DFT results

SevenNet-l3i5+D3(BJ) (machine-learned potential) run on monoclinic ZrHfBr4Cl4 in P2 finished: E_f = -1.78 eV per atom